Simulation summary

Compound; Symmetry; System; Method; Remark; Result
MgNiH3; Pm-3m; -; PBE; -; computed E_g 0.00 eV
Ni20B6Sn3; Fm-3m; neutral Vac_B, 29 atoms/cell; PBEsol; doubtful; "M_tot per cell 0.003 Bohr magnetons; largest single-site spin moment (m_max) 0.000 Bohr magnetons"
TiNbN2; P-6m2; (11-20) surface plane, thickness t = 5.9 Å; PBE; -; surface energy 2.49 J m-2
Te8Se; C2; (1 0 0) surface plane, thickness t = 7.4 Å; LDA; -; computed E_g 0.78 eV
Fe3Ge; Pm-3m; neutral N interstitial, 32-atom cell; PBEsol; -; "density of states N(E) averaged over approximately E_F ± 0.4 eV 0.994 states/eV per atom; near-E_F spin polarization -45.63 %; M_tot per cell 44.16 Bohr magnetons; largest single-site spin moment (m_max) 2.146 Bohr magnetons"
In2AlAs3; I-4m2; Te_As (next to 2 Al and 2 In), dopant: Te, 6.67%; PBEsol; -; computed energy gap between occupied and unoccupied states 0.000 eV
ordered AlTe0.5Se0.5; R3m; atomically thin sheet, 3 monolayers; HSE03; -; computed E_g 1.58 eV
Na4SeSO8; F222; -; MACE-MPA-0 (machine-learned potential); -; K_0 38 GPa
CdI2-type platinum dioxide; -; atomically thin sheet, number of layers: 1; PBEsol; -; E_vac − E_CBM 5.26 eV
Li2SnN2; P-3m1; neutral Vac_Sn, supercell size: 45 atoms, reference: pure elements; AM05; -; formation energy E_f 7.06 eV
TiGeSi; Fdd2; (1 0 0) surface plane, thickness t = 6.2 Å; r2SCAN; doubtful: it includes the strain energy of another functional's geometry; surface energy 1.88 J m-2
rhombohedral bismuth ferrite; R3c; Ti_Fe, 1 out of 6; PBE; doubtful: the moment doesn't fit the electron count, so bands are partly filled on this k-mesh; "M_tot per cell 4.309 Bohr magnetons; largest single-site spin moment (m_max) 3.695 Bohr magnetons"